HSE06 run on tetragonal HfTiZnGa (I-4m2, No. 119) (remark: without LO-TO splitting) finished: highest phonon wavenumber at q = 0 (without LO–TO splitting) = 243 cm^-1
sX-LDA run on rhombohedral Al3B4N7 (R3m, No. 160), at 5 GPa finished: calculated minimum direct band gap = 5.175 eV